Calculated properties

r2SCAN+rVV10 gives the reaction [C2H5O]* + MoF6 → F* + [C2H5O]MoF5* at a full inhibitor layer of ethanol (bound by EtOH → C2H5O* + ½ H2; 6.7 per nm²), less one molecule per cell, on bare W(110) surface (1.48 nm² supercell) (remark: not checked against measurements; other bonds change too; the reference layer relaxed to a lower form) a ΔE_r for forming the adsorbed products from the non-interacting reactants of -3.47 eV and a net reaction energy with reactants and products at infinite separation of -0.60 eV.

r2SCAN+rVV10 gives the reaction Ru(dmpd)* + H2 → RuH* + Hdmpd on β-Si3N4(0001) with 6.0 OH and 6.0 NH per nm², carrying the product of O-H* + Ru(dmpd)2 → O-Ru(dmpd)* + Hdmpd (1.50 nm² cell) (remark: not checked against measurements; the precursor's own reaction is doubtful; the slab has a lower form) a ΔE_r for forming the adsorbed products from the non-interacting reactants of -0.19 eV, a net reaction energy with reactants and products at infinite separation of 2.68 eV, a reaction energy from the separated reactants to the separated products, with the surface annealed of 2.17 eV and an energy of desorption of the volatile product of 2.87 eV.

ωB97M-V//r2SCAN+rVV10 predicts that the reaction Ru(tmm)(CO)3 → RuC7H6O3* (in which the surface's O-H bond parts; Ru(tmm)(CO)3 = tricarbonyl(trimethylenemethane)ruthenium) at a full inhibitor layer of aniline (bound by aniline + OH* → C6H6N* + H2O; 3.3 per nm²) on hydroxyl-covered hexagonal La2O3(0001) (OH coverage 10.0 nm⁻²) (1.20 nm² supercell) (remark: not checked against measurements; the inhibitors move aside, over an unknown barrier; the slab has a lower form; the surface has many forms, and lower ones may exist) has a transition-state energy referenced to the reactants at infinite separation of 1.20 eV, an activation barrier relative to the adsorbed state of 1.98 eV and a ΔE‡ shift of the TS level by the inhibitor (inhibited − uninhibited, best site on each) of 1.21 eV.

transition-state theory on rev-vdW-DF2//r2SCAN+rVV10 predicts that (cyclopentadienyl)tris(dimethylamido)hafnium adsorbed on clean a-HfO2 surface (1.19 nm² supercell) (remark: this method missed its lab check on desorption; crowded by its periodic images; one patch of a glass that a learned potential made) has an Arrhenius parameter E_a of molecular desorption at 250 °C of 2.35 eV, a log10 of the first-order rate constant for molecular desorption in s⁻¹ at 150 °C of -4.3, a log10 of the first-order rate constant for molecular desorption in s⁻¹ at 250 °C of 1.1, a log10 of the first-order rate constant for molecular desorption in s⁻¹ at 350 °C of 4.7 and a log10 of the first-order rate constant for molecular desorption in s⁻¹ at 450 °C of 7.3.

transition-state theory on optB88-vdW//r2SCAN+rVV10 gives the reaction O-H* + HfCl4 → O-HfCl3* + HCl at a full inhibitor layer of butylphosphonic acid (bound by BuPO3H2 + OH* → PC4H10O3* + H2O; 1.4 per nm²) on a-WO3 with 4.1 OH/nm² (W native oxide model) (A = 1.46 nm², P = 10 Pa) (remark: not checked against measurements; one patch of a glass that a learned potential made; with estimated vibrations) a log10 k_fwd (k_fwd in s⁻¹, adsorbed reactant) at 250 °C of 5.9.

transition-state theory on r2SCAN+rVV10 gives the reaction HfCp(NMe2)3 → Hf(NMe2)3* + C5H5* (HfCp(NMe2)3 = (cyclopentadienyl)tris(dimethylamido)hafnium) on molybdenum (110) surface with an ordered (2×1) oxygen adlayer in three-fold hollows at half-monolayer coverage (A = 1.12 nm², P = 10 Pa) (remark: this method missed its lab check on sticking probabilities; a higher saddle may lie on the way; crowded by its periodic images; the saddle may be that of another motion; with estimated vibrations) a log10 of the pre-exponential factor for the reaction from the adsorbed state in s⁻¹ at 250 °C of 14.7 and a log10 k_fwd (k_fwd in s⁻¹, adsorbed reactant) at 250 °C of 2.9.

transition-state theory on r2SCAN+rVV10 gives the reaction [C6H5N]H* + Hf(NMe2)4 → [C6H5N]Hf(NMe2)3* + HNMe2 (Hf(NMe2)4 = tetrakis(dimethylamido)hafnium) at a full inhibitor layer of aniline (bound by aniline → C6H6N* + H*; 3.6 per nm²) on adsorbate-free (111) surface of CoSi2 whose outermost trilayer is Si-Co-Si (A = 1.10 nm², P = 10 Pa) (remark: not checked against measurements; from a constrained structure, not a true saddle; with estimated vibrations) a log10 of the pre-exponential factor for the reaction from the adsorbed state in s⁻¹ at 250 °C of 7.4 and a log10 k_fwd (k_fwd in s⁻¹, adsorbed reactant) at 250 °C of -44.6.

ωB97M-V//r2SCAN+rVV10 predicts that the reaction C2H6ClSi* + H2 → C2H7ClSi + H* at a full inhibitor layer of dichlorodimethylsilane (bound by SiMe2Cl2 + H* → SiC2H6Cl* + HCl; 2.8 per nm²) on amorphous SiO2 with 4.1 OH per 100 Å² of surface (1.45 nm² supercell) (remark: r2SCAN+rVV10 missed its lab check on layers' densities and losses; one patch of a glass that a learned potential made; the slab has a lower form) has an activation barrier relative to the adsorbed state of 2.69 eV, a transition-state energy referenced to the reactants at infinite separation of 2.60 eV, a ΔE_r for forming the adsorbed products from the non-interacting reactants of 0.94 eV, a net reaction energy with reactants and products at infinite separation of 1.42 eV and an energy of desorption of the volatile product of 0.48 eV.

rev-vdW-DF2//r2SCAN+rVV10 predicts that the reaction RuCp2 → C10H9Ru* + H* (by C-H scission; RuCp2 = bis(cyclopentadienyl)ruthenium) at a full inhibitor layer of ethanol (bound by EtOH → C2H5O* + ½ H2; 5.7 per nm²) on bare Ru(0001) surface (1.57 nm² supercell) (remark: not checked against measurements; an unconfirmed saddle; the inhibitors move aside, over an unknown barrier) has an activation barrier relative to the adsorbed state of 1.40 eV.

HSE06-D3(BJ)//r2SCAN+rVV10 gives the reaction Ge-H* + MoO2Cl2 → Ge-MoO2Cl* + HCl on OH/H-terminated Si0.5Ge0.5(100) (Si-OH and Ge-H on every dimer, alternating from side to side along the row) (1.22 nm² supercell) (remark: r2SCAN+rVV10 missed its lab check on barriers; a lower path may exist; one random arrangement of the alloy) a transition-state energy referenced to the reactants at infinite separation of 0.11 eV.

transition-state theory on optB88-vdW//r2SCAN+rVV10 gives the reaction MoO2Cl2 → MoO2Cl* + Cl* at a full inhibitor layer of iodoethane (bound by EtI → C2H5* + I*; 1.7 per nm²), less one molecule per cell, on clean TiN(100) (A = 1.78 nm², P = 10 Pa) (remark: not checked against measurements; an unconfirmed saddle; its electronic state is in doubt; the product can fall back, so it assumes a further step that takes 1 s; with estimated vibrations) a log10 of the net rate per site in s⁻¹ at 250 °C, for this reaction in the absence of competing ones of -8.9, a log10 of the net rate per site in s⁻¹ at 400 °C, for this reaction in the absence of competing ones of -6.7 and a log10 of the net rate per site in s⁻¹ at 550 °C, for this reaction in the absence of competing ones of -5.2.

optB88-vdW//r2SCAN+rVV10 gives an inhibitor layer of butanethiol (bound by BuSH → C4H9S* + ½ H2) on bare Ta(110) (1.23 nm² cell) (remark: r2SCAN+rVV10 missed its lab check on layers' densities and losses) a saturation coverage, until sites run out or further molecules gain over 2.0 eV less than the first of 6.5 molecules per nm².

optB88-vdW//r2SCAN+rVV10 predicts that the reaction Ru(chd)(CO)3 → Ru(CO)3* + chd* (Ru(chd)(CO)3 = tricarbonyl(1,3-cyclohexadiene)ruthenium) on disordered RuO2 layer on Ru(0001), with 3.8 OH per nm² (a model of ruthenium's native oxide) (1.57 nm² supercell) (remark: r2SCAN+rVV10 missed its lab check on barriers; a lower, reacted state exists; its electronic state is in doubt; one patch of a glass that a learned potential made; the saddle may be that of another motion) has an activation barrier relative to the adsorbed state of 1.50 eV.

rev-vdW-DF2//r2SCAN+rVV10 predicts that the reaction Mo(PhEt)(PhEt·H)* + H2 → MoH(PhEt)(PhEt·H)* + H* (with that H on an atom that held the fragment) on Mo(PhEt)2-exposed amorphous Ta2O5 (4.7 OH·nm⁻²) carrying O-Mo(PhEt)(PhEt·H)* from reaction with O-H* (1.27 nm² supercell) (remark: not checked against measurements; one patch of a glass that a learned potential made; the precursor's own reaction is doubtful; the reference surface isn't in its lowest form; the slab has a lower form; the surface rearranged as it relaxed) has a ΔE_r for forming the adsorbed products from the non-interacting reactants of 1.02 eV.

r2SCAN+rVV10 gives MoCl5 adsorbed on a full inhibitor layer of butanethiol (bound by BuSH → C4H9S* + ½ H2; 5.4 per nm²), less one molecule per cell, on bare Pt(111) (1.67 nm² cell) (remark: the inhibitors move aside, over an unknown barrier) a minimum interatomic distance between Mo of the adsorbed molecule and Pt of the substrate surface of 2.76 angstrom, a minimum interatomic distance between Cl of the adsorbed molecule and Pt of the substrate surface of 2.33 angstrom, a closest approach of the molecule's Mo to any inhibitor S atom of 2.50 angstrom, a h(Mo) of the precursor above the uppermost heavy atom of the unperturbed layer of -3.9 angstrom and a Q_Bader(adsorbate) of -0.79 e.

r2SCAN+rVV10 gives the reaction C2H5S2* → C2H4S + SH* at a full inhibitor layer of 1,2-ethanedithiol (bound by ethanedithiol → C2H5S2* + ½ H2; 6.1 per nm²) on bare Cu(111) surface (1.48 nm² supercell) (remark: its electronic state is in doubt) a d_TS(H–S) of the bond formed in the reaction of 1.82 angstrom, a S–C separation at the saddle point for the bond that breaks of 3.65 angstrom, a C–H separation at the saddle point for the bond that breaks of 1.22 angstrom and a lower bound for the imaginary normal-mode frequency of the first-order saddle point of 136 cm^-1.